Simulation summary

formula	system	functional	remark	result
a-In–Ga–Zn–O with cation ratio In:Ga:Zn = 2:1:2	In atom (bonded to 5 O; 3.17 Å from the defect) at interstitial H (charge -1; as H on metal; nearest metals Zn at 1.7 Å, Zn at 1.7 Å, In at 3.2 Å, In at 3.2 Å and Zn at 3.5 Å)	DFT-r2SCAN	such values missed their lab check, which had only other elements; a learned potential made the glass; usually not the lowest form at this charge	¹¹⁵In NQCC (C_Q) 308 MHz; electric field gradient asymmetry parameter 0.38
amorphous In-Ga oxide (In:Ga = 3:1)	In atom (bonded to 5 O at 2.04 to 2.30 Å), defect-free, quenched sample 8	LAK on r²SCAN geometries	such values missed their lab check, which had only other elements; a learned potential made the glass	¹¹⁵In NQCC (C_Q) -314 MHz